Simulation summary

Calculations on ordered Hf$_{0.5}$Ti$_{0.5}$O$_{2}$ (I-4m2, No. 119) (-0.75% (001) biaxial strain) with PBE yield a strain perpendicular to the (001) plane of 1.014 %.
With PBE, we obtain for Co4Hf4Si7 (I4/mmm) (+2% biaxial strain in the (001) plane) a strain perpendicular to the (001) plane of -0.901 %.
Calculations on ordered In$_{0.25}$Ga$_{0.75}$N (P-4m2, No. 115) (-1.2% (001) biaxial strain) with PBEsol yield a strain perpendicular to the (001) plane of 1.327 %.
With PBEsol, we obtain for GeSc$_{2}$Se$_{2}$Te$_{2}$ (I-4m2, No. 119) (-0.8% (001) biaxial strain) a strain perpendicular to the (001) plane of 0.151 %.
Calculations on Hf$_{2}$PdH$_{2}$ (I4/mmm, No. 139) (+3% (001) biaxial strain) with PBE yield a strain perpendicular to the (001) plane of -4.521 %.
With PBE, we obtain for In$_{5}$N$_{2}$Sb$_{3}$ (I-4m2, No. 119) (+1.6% (001) biaxial strain) a strain perpendicular to the (001) plane of -2.367 %.
Calculations on NaLaRu$_{2}$O$_{6}$ (I-42m, No. 121) (-0.8% (001) biaxial strain) with PBE yield a strain perpendicular to the (001) plane of 0.610 %.
Calculations on Fe$_{2}$NiB (I-4, No. 82) (+1% (001) biaxial strain) with PBEsol yield a strain perpendicular to the (001) plane of -0.664 %.
With PBEsol, we obtain for Sr2HfTiO6 (I4/m) (-1% biaxial strain in the (001) plane) a strain perpendicular to the (001) plane of 0.646 %.
With PBE+D3(BJ), we obtain for GdOBr (P4/nmm, No. 129) (-2% (001) biaxial strain) a strain perpendicular to the (001) plane of 4.033 %.
With PBEsol, we obtain for ordered AlP$_{0.2}$As$_{0.8}$ (I-4, No. 82) (-1.5% (001) biaxial strain) a strain perpendicular to the (001) plane of 1.499 %.
With PBEsol, we obtain for MnFe (P4/nmm, No. 129) (+1.5% (001) biaxial strain) a strain perpendicular to the (001) plane of -1.901 %.
With PBE, we obtain for Fe (I4/mmm, No. 139) (-1% (001) biaxial strain) a strain perpendicular to the (001) plane of 0.803 %.
Calculations on NaMgAs (P4/nmm, No. 129) (-1.5% (001) biaxial strain) with PBEsol yield a strain perpendicular to the (001) plane of 0.875 %.
With PBE, we obtain for Na$_{3}$NbO$_{8}$ (I-42m, No. 121) (+1% (001) biaxial strain) a strain perpendicular to the (001) plane of -1.055 %.
With r²SCAN, we obtain for Ge$_{2}$Si (I-4m2, No. 119) (+2% (001) biaxial strain) a strain perpendicular to the (001) plane of -1.381 %.